Calculated properties

formula  symmetry  case  lab value  functional  result
potassium manganese oxide (KMnO2)  #59  transition: Néel  -  r2SCAN+U+rVV10 fit to orders  Curie-Weiss temperature from energy mapping -249 K; spin-wave bandwidth from exchange constants fitted to magnetic orderings 26 meV; spin-wave velocity vsw from exchange constants fitted to different magnetic orders 11.1 km/s
Sr-Bi compound Sr2Bi  #139  -  -  the RPA on formation and cohesion (on PBEsol's orbitals)  RPA-calculated E_form -0.88 eV per atom; RPA atomization energy per atom 2.71 eV per atom
cesium copper selenide (CsCuSe4)  #2  -  -  r²SCAN  average volume per atom 32 Å3/atom
gadolinium chromium sulfide (GdCrS3)  #62  -  GdCrS3 (monoclinic, P21/c): density = 5.29 g/cm³ (X-ray density)  GGA-PBE  mass per unit volume 5.26 g/cm3; energy relative to the most stable decomposition products 20 meV per atom; E_coh 4.79 eV per atom